## InPbIO6 (space group P312, no. 149)
B3LYP results
calculated lowest direct bandgap: 3.720 eV

## HgIn4Sb4S (space group R3m, no. 160)
PET-OMat-S (machine-learned potential) results
average volume per atom: 34.9 A^3/atom

## Cs4AuH3 (space group Pmm2, no. 25)
PET-OMat-S (machine-learned potential) results
average volume per atom: 38.7 A^3/atom

## ordered Cs0.75Rb0.25F (space group Im-3m, no. 229)
HSE06@PBE results
calculated lowest direct bandgap: 8.304 eV

## beta-InSe, relaxed from P63/mmc
PET-MAD-S 1.6+D3(BJ) (machine-learned potential) results
bulk modulus B0: 29 GPa
measured: InSe (phase not stated): bulk modulus = 24 GPa

## HgCd2Te3 (space group Imm2, no. 44)
SG4 results
formation energy per atom: -0.26 eV per atom

## Mg2ZnSe2Te (space group Cmc21, no. 36)
PBEsol results
hole effective mass mh* harmonically averaged over directions: 0.424 mₑ

## Ti4N3 (space group I4/mmm), at 2.5 GPa
r2SCAN results
R(589 nm): 56.26 %
optical constant n at 589 nm: 2.559
k at 589 nm: 3.277
optical constant n at 193 nm: 2.031
k at 193 nm: 1.718

## C2H10BN (space group P21/c, no. 14), P = 3 GPa
HSE06+D3 results
calculated energy gap: 7.93 eV

## ordered Al0.625Ga0.375N (space group C222, no. 21)
HSE06 results
calculated energy gap: 3.71 eV

## NaZnI3 (space group C2/m)
HSE06 results
absorption edge at α = 10 μm⁻¹: 4.012 eV
R(589 nm): 12.58 %
optical constant n at 589 nm: 2.099
k at 589 nm: 0.000
optical constant n at 193 nm: 2.630
k at 193 nm: 1.136

## GeSc2HfO6 (space group P-6m2, no. 187)
vdW-DF3-opt1 results
average volume per atom: 12.5 A^3/atom